Ta2Sn4Pt2PSe15 in Cm, near configuration by r2SCAN+rVV10 → minimum distance between the two phosphorus atoms 2.973 Å
Cd8PS5Te2 in P1, near configuration by r²SCAN → minimum distance between the two phosphorus atoms 3.882 Å